Q: What does r2SCAN give for an O atom (neighbours Ga at 1.92 Å (which has 3 O), Zn at 1.93 Å (3 O), Zn at 1.94 Å (4 O), Zn at 2.08 Å (4 O); 2.83 Å from the defect) at an O vacancy (charge 0; the missing O was bonded to 2 Ga and 1 Zn; nearest metals Ga at 1.5 Å, Ga at 1.6 Å, Zn at 1.9 Å, Zn at 3.1 Å and Ga at 3.7 Å) in low-density a-InGaZnO4 model with ρ = 5.24 g·cm⁻³ (remark: not checked against measurements; a learned potential made the glass; with the core hole its sign may differ)?
A: The initial-state O 1s core-level shift (CLS) from the mean O binding energy in the defect-free film is 0.96 eV and the defect-induced initial-state shift in the O 1s binding energy of the same atom is 0.62 eV.